Computed values

Zr4In3Al (P4/mmm, tetragonal)
functional: r2SCAN meta-GGA
mean interband ε2 from 800 to 2500 nm: 24

V2CuGa (Pmmm, orthorhombic)
functional: r2SCAN meta-GGA
calculated band gap: 0.00 eV